DFT results

Q: What does GGA-PBEsol give for Ge substituting for Al in ZnInAlTe4 [I-4] (1 in 5)?
A: The calculated maximum gap around the Fermi energy is 0.586 eV and the calculated E_LUMO − E_HOMO is 0.072 eV.